Computed values

| crystal | space group | case | theory | remark | total magnetic moment per atom [Bohr magnetons per atom] | experimental value |
|---|---|---|---|---|---|---|
| B2 Co1 Fe3 | Fmm2 | - | optB86b-vdW | - | 1.04 | - |
| Ni2SeTe | P-3m1 | on the lattice of Cr2SeTe | SCAN | - | 0.23 | - |
| Mn3O4 (manganese(II,III) oxide) | I4_1/amd | uniaxially strained by -0.75% along [001] | DFT (PBE) | not the ground state | 1.86 | unstrained Mn3O4 (body-centred tetragonal, I41/amd): saturation moment per atom = 0.264 μB |
| Co4B3 | C2/c | - | DFT (PBEsol) | - | 0.13 | - |
| Co1 Ni2 Pd2 | R3m | - | vdW-DF | - | 0.73 | - |
| Co10 Cu1 Ni1 | P3m1 | (0001) biaxial strain, ε = +0.8% | DFT (PBE) | doubtful | 1.45 | - |
| spinel cadmium chromium sulfide | Fd-3m | - | hybrid DFT (HSE06) | - | 0.86 | saturation moment per atom = 0.86 μB (spinel) |
| B1 Ni1 O4 Sc1 | Pmc2_1 | - | DFT (r2SCAN) | - | 0.00 | - |
| Nb1 O4 Ti1 | I-4m2 | +2.4% biaxial strain in (001), no Poisson relaxation | DFT (PBEsol) | - | 0.10 | - |
| spinel magnesium ferrite | - | - | DFT (PBE) | not the ground state | 1.36 | saturation moment per atom = 0.157 μB (spinel, 0 K) |
| VSe (vanadium monoselenide) | Cmcm | - | optB86b-vdW+U | - | 0.00 | - |
| Fe2 O8 Sb2 Sr2 Zn1 | I4/mmm | - | optB88-vdW | - | 0.37 | - |
| B8 Co1 Fe5 Ni2 | Pm | +2% axial strain along [100] at fixed cross-section | DFT (PBEsol) | - | 0.24 | - |
| ScVAs2 | R-3m | - | DFT (r2SCAN) | - | 0.48 | - |
| Se8 V1 W3 | P3m1 | - | DFT (PBE) | - | 0.07 | - |
| Cr2 Nb1 O8 Ta1 | Imm2 | - | hybrid DFT (HSE06) | - | 0.50 | - |
| Bi4 Ca1 Mn2 Sr1 | P4mm | - | DFT (LDA) | not the ground state | 0.81 | - |
| Co6 Eu3 Ga2 | Im-3m | - | PBE+U | - | 1.34 | - |
| Ag1 Cr1 S4 Sn1 | P2/m | - | DFT (PBEsol) | - | 0.42 | - |
| Se4 V1 Y1 | Cmc2_1 | under 1.5 GPa pressure | DFT (PBE) | - | 0.13 | - |
| BiRuFe2O6 | R3 | +5.4% shear strain between [0001] and [1-100] | DFT (PBE) | - | 0.10 | - |
| Br2 Mn1 O2 Ti1 | Pmm2 | +2% axial strain along [100] at fixed cross-section | rev-vdW-DF2 | - | 0.83 | - |
| Co1 La2 O6 Sn1 | Fm-3m | under 10 GPa pressure | DFT (PBE) | - | 0.01 | - |
| Bi1 Fe1 S3 | R3m | under 8 GPa pressure | revPBE | doubtful | 0.32 | - |